DFT (r2SCAN) run on ZrIr7 intermetallic (space group Fm-3m), 193Ir Mössbauer resonance finished: mean isomer shift against Ir metal = 0.20 mm/s
DFT (r2SCAN) run on VMn2CoIr2Ga2 (space group P-4m2), 193Ir Mössbauer resonance finished: mean isomer shift against Ir metal = 0.27 mm/s
DFT (r2SCAN) run on CrRh2Ir5 intermetallic (space group I4/mmm), 193Ir Mössbauer resonance finished: mean isomer shift against Ir metal = 0.58 mm/s
DFT (r2SCAN) run on strontium iridium germanide Sr2Ir5Ge4 (space group Fmmm), 193Ir Mössbauer resonance finished: mean isomer shift against Ir metal = -0.45 mm/s
DFT (r2SCAN) run on MgNb2Ir3 intermetallic (space group P4/mmm), 193Ir Mössbauer resonance finished: mean isomer shift against Ir metal = 0.93 mm/s
DFT (r2SCAN) run on TiRhIr4 intermetallic (space group Cmmm), 193Ir Mössbauer resonance finished: mean isomer shift against Ir metal = 0.52 mm/s
DFT (r2SCAN) run on molybdenum iridium silicide MoIr2Si3 (space group Pmc2_1), 193Ir Mössbauer resonance finished: mean isomer shift against Ir metal = -0.01 mm/s
DFT (r2SCAN) run on Zr6Ir7Al16 intermetallic (space group Fm-3m), 193Ir Mössbauer resonance finished: mean isomer shift against Ir metal = 0.67 mm/s
DFT (r2SCAN) run on Fe13Ir3 intermetallic (space group Amm2), 193Ir Mössbauer resonance finished: mean isomer shift against Ir metal = 0.71 mm/s
DFT (r2SCAN) run on SrIr2Sn2 intermetallic (space group P4/nmm), 193Ir Mössbauer resonance finished: mean isomer shift against Ir metal = -0.20 mm/s
DFT (r2SCAN) run on yttrium iridium phosphide Y3Ir4P4 (space group Immm), 193Ir Mössbauer resonance finished: mean isomer shift against Ir metal = -0.07 mm/s
DFT (r2SCAN) run on Ir7Al intermetallic (space group Fm-3m), 193Ir Mössbauer resonance finished: mean isomer shift against Ir metal = 0.05 mm/s
DFT (r2SCAN) run on hafnium iridium silicide HfIr6Si4 (space group P-6m2), 193Ir Mössbauer resonance finished: mean isomer shift against Ir metal = -0.50 mm/s
DFT (r2SCAN) run on calcium ruthenium iridium germanide Ca2RuIr3Ge4 (space group P-4m2), 193Ir Mössbauer resonance finished: mean isomer shift against Ir metal = 0.54 mm/s
DFT (r2SCAN) run on Sc11Ir4 intermetallic (space group Fm-3m), 193Ir Mössbauer resonance finished: mean isomer shift against Ir metal = 2.00 mm/s
DFT (r2SCAN) run on Ta3VIr4 intermetallic (space group P2/m), 193Ir Mössbauer resonance finished: mean isomer shift against Ir metal = 1.01 mm/s
DFT (r2SCAN) run on Nb2RhIr5 intermetallic (space group Pbam), 193Ir Mössbauer resonance finished: mean isomer shift against Ir metal = 0.65 mm/s
DFT (r2SCAN) run on La2Ir3CuAs4 (space group P-4m2), 193Ir Mössbauer spectrum finished: mean isomer shift against Ir metal = -0.18 mm/s
DFT (r2SCAN) run on Ti3TaIr12 intermetallic (space group P4/mmm), 193Ir Mössbauer resonance finished: mean isomer shift against Ir metal = 0.68 mm/s
DFT (r2SCAN) run on Y6Ir2In intermetallic (space group Immm), 193Ir Mössbauer resonance finished: mean isomer shift against Ir metal = 2.28 mm/s
DFT (r2SCAN) run on La3Zr7Ir4 intermetallic (space group C2/m), 193Ir Mössbauer resonance finished: mean isomer shift against Ir metal = 2.41 mm/s
DFT (r2SCAN) run on RhIr8 intermetallic (space group I4/mmm), 193Ir Mössbauer resonance finished: mean isomer shift against Ir metal = 0.12 mm/s
DFT (r2SCAN) run on iridium silver boride Ir4AgB3 (space group Pmmm), 193Ir Mössbauer resonance finished: mean isomer shift against Ir metal = -0.50 mm/s
DFT (r2SCAN) run on Hf2FeCoIr2In2 (space group P-4m2), 193Ir Mössbauer spectrum finished: mean isomer shift against Ir metal = 0.52 mm/s